Compound; Space group; Case; Method; Nearest-neighbour F–Al distance, charge state +1 [Å]; Nearest-neighbour F–Al distance, charge state -1 [Å]
cubic ordered In₀.₂₅Al₀.₇₅As; P4̄3m; interstitial F (Fᵢ), ordered phase of the alloy; hybrid DFT (HSE06); 1.76; 1.96